The etch step *Ga + *NH + HCl(g) + H2O(g) → *Ga-Cl + *NH-H + H2O(g) (HCl splitting its H-Cl bond over Ga and NH, with H2O as the proton's relay) on GaN(10-10) with each topmost Ga capped by one NH2 and each topmost N by one H (in-plane cell area of 0.99 nm²) was studied in r2SCAN+rVV10, where its bond length d_Ga–Cl in the product for the bond formed in the reaction equals 2.45 Å and its bond length d_N–H in the product for the bond formed in the reaction equals 1.02 Å.